Simulation summary

Within PBEsol ΔSCF on r2SCAN+rVV10 geometries, a C atom (in C8H14HfNO; bonded to H, 2 C and Hf; one of 5 alike) of the adsorbed product of the step O-Hf(C5H5)(NMe2)2* + MeOH → O-Hf(C5H5)(NMe2)(OMe)* + HNMe2 (earlier: HfCp(NMe2)3 binds at O-H and loses NMe2 as HNMe2) on α-cristobalite SiO2(101) with 4.9 single silanols per nm² (coverage 0.61 per nm²) (remark: not checked against measurements; the product may have lower forms) is found to have a C 1s binding energy shift relative to C bonded to H, 2 C and Hf in gas-phase HfCp(NMe2)3 of 0.33 eV.

As on Si's site next to interstitial C in diamond cubic Si (Fd-3m) (charge 0, spin 1/2, about Cs symmetry, nucleus: Si with 1 C at 1.85 Å and 3 Si at 2.35 to 2.44 Å, 1.85 Å from the atom with the most spin) was studied in DD-PBE0 on HSE06 geometries (remark: sensitive to the k-mesh), where its atomic spin population (Voronoi partitioning) equals 0.013 electrons.

hcp Ru(10-10) roughened by 0.5 monolayer of its own atoms on random lattice sites and then under a thin melt-quenched RuO2 layer (42 at./nm² overlayer, 2-sample average, termination with as-cut d12 = 0.78 Å, surface cell A = 92 Å²) was studied in PBEsol + Boltzmann transport (remark: the same calculation in r2SCAN missed its lab check; a learned potential made the layer), where its 1 − p, with p the Fuchs specularity parameter (0 for specular reflection) equals 0.821, its Δρ·d per surface, thick-film limit, averaged over current directions equals 5.57 μΩ cm nm, its thickness-normalised excess resistivity Δρ·d for one surface of a thick film, current in the [1-210] direction equals 7.64 μΩ cm nm and its thickness-normalised excess resistivity Δρ·d for one surface of a thick film, current in the [0001] direction equals 3.50 μΩ cm nm.

Within ωB97X-D3(BJ), gaseous PH2Me⁺ (doublet, cation of: methylphosphine) is found to have an E_ZPE of 1.475 eV, a harmonic frequency of the softest vibrational mode of 198 cm-1 and a maximum harmonic wavenumber ν̃_max of 3183 cm-1.